Simulation summary

F7 Ge1 Y1 (P21, No. 4)
functional: DFT-r2SCAN
rms displacement of Y along the a axis at 298 K: 0.073 angstrom
root mean square displacement (RMSD) of Y along the crystallographic b axis at 298 K: 0.073 angstrom
u_rms of Y along c at 298 K: 0.070 angstrom
rms displacement of Ge along the a axis at 298 K: 0.070 angstrom
root mean square displacement (RMSD) of Ge along the crystallographic b axis at 298 K: 0.072 angstrom
u_rms of Ge along c at 298 K: 0.067 angstrom

Ca1 H4 N12 P6 (Cmce, No. 64)
functional: DFT-r2SCAN
rms displacement of N along the a axis at 298 K: 0.081 angstrom
root mean square displacement (RMSD) of N along the crystallographic b axis at 298 K: 0.075 angstrom
u_rms of N along c at 298 K: 0.077 angstrom
rms displacement of H along the a axis at 298 K: 0.117 angstrom
root mean square displacement (RMSD) of H along the crystallographic b axis at 298 K: 0.229 angstrom
u_rms of H along c at 298 K: 0.131 angstrom

NbCoP (Pnma)
functional: DFT-r2SCAN
rms displacement of Nb along the a axis at 298 K: 0.054 angstrom
root mean square displacement (RMSD) of Nb along the crystallographic b axis at 298 K: 0.060 angstrom
u_rms of Nb along c at 298 K: 0.053 angstrom
rms displacement of Co along the a axis at 298 K: 0.060 angstrom
root mean square displacement (RMSD) of Co along the crystallographic b axis at 298 K: 0.059 angstrom
u_rms of Co along c at 298 K: 0.063 angstrom

Li8 O6 Ta1 (P-1, No. 2)
functional: DFT-r2SCAN
rms displacement of Li along the a axis at 298 K: 0.110 angstrom
root mean square displacement (RMSD) of Li along the crystallographic b axis at 298 K: 0.112 angstrom
u_rms of Li along c at 298 K: 0.108 angstrom
rms displacement of Ta along the a axis at 298 K: 0.062 angstrom
root mean square displacement (RMSD) of Ta along the crystallographic b axis at 298 K: 0.058 angstrom
u_rms of Ta along c at 298 K: 0.059 angstrom

βI-lithium cobalt silicate
functional: r²SCAN+U
rms displacement of Si along the a axis at 298 K: 0.067 angstrom
root mean square displacement (RMSD) of Si along the crystallographic b axis at 298 K: 0.070 angstrom
u_rms of Si along c at 298 K: 0.069 angstrom
rms displacement of O along the a axis at 298 K: 0.083 angstrom
root mean square displacement (RMSD) of O along the crystallographic b axis at 298 K: 0.083 angstrom
u_rms of O along c at 298 K: 0.084 angstrom

eta-MgZn2 (P63/mmc, No. 194)
functional: DFT-r2SCAN
u_rms of Mg along c at 298 K: 0.105 angstrom
r.m.s. amplitude of thermal vibration of Mg transverse to the c-axis at T = 298 K: 0.103 angstrom
u_rms of Zn along c at 298 K: 0.099 angstrom
r.m.s. amplitude of thermal vibration of Zn transverse to the c-axis at T = 298 K: 0.098 angstrom

Co4 Ni1 S8 V1 (R3m, No. 160)
functional: DFT-r2SCAN
u_rms of Ni along c at 298 K: 0.074 angstrom
r.m.s. amplitude of thermal vibration of Ni transverse to the c-axis at T = 298 K: 0.069 angstrom
u_rms of Co along c at 298 K: 0.066 angstrom
r.m.s. amplitude of thermal vibration of Co transverse to the c-axis at T = 298 K: 0.066 angstrom
u_rms of V along c at 298 K: 0.063 angstrom
r.m.s. amplitude of thermal vibration of V transverse to the c-axis at T = 298 K: 0.067 angstrom

cryolite-type sodium hexafluorogallate
functional: DFT-r2SCAN
rms displacement of Na along the a axis at 298 K: 0.124 angstrom
root mean square displacement (RMSD) of Na along the crystallographic b axis at 298 K: 0.114 angstrom
u_rms of Na along c at 298 K: 0.138 angstrom
rms displacement of Ga along the a axis at 298 K: 0.087 angstrom
root mean square displacement (RMSD) of Ga along the crystallographic b axis at 298 K: 0.082 angstrom
u_rms of Ga along c at 298 K: 0.088 angstrom

Be5 Hf1 (P6/mmm, No. 191)
functional: DFT-r2SCAN
u_rms of Hf along c at 298 K: 0.062 angstrom
r.m.s. amplitude of thermal vibration of Hf transverse to the c-axis at T = 298 K: 0.058 angstrom
u_rms of Be along c at 298 K: 0.069 angstrom
r.m.s. amplitude of thermal vibration of Be transverse to the c-axis at T = 298 K: 0.078 angstrom

Ba1 Mo2 O8 Sr1 (I-4m2, No. 119)
functional: DFT-r2SCAN
u_rms of O along c at 298 K: 0.125 angstrom
r.m.s. amplitude of thermal vibration of O transverse to the c-axis at T = 298 K: 0.161 angstrom

Ba4 O6 Pt1 (R-3c, No. 167)
functional: DFT-r2SCAN
u_rms of Ba along c at 298 K: 0.088 angstrom
r.m.s. amplitude of thermal vibration of Ba transverse to the c-axis at T = 298 K: 0.091 angstrom
u_rms of Pt along c at 298 K: 0.063 angstrom
r.m.s. amplitude of thermal vibration of Pt transverse to the c-axis at T = 298 K: 0.066 angstrom
u_rms of O along c at 298 K: 0.090 angstrom
r.m.s. amplitude of thermal vibration of O transverse to the c-axis at T = 298 K: 0.094 angstrom

SrMn(BO3)2 (R-3)
functional: r²SCAN+U
u_rms of O along c at 298 K: 0.098 angstrom
r.m.s. amplitude of thermal vibration of O transverse to the c-axis at T = 298 K: 0.075 angstrom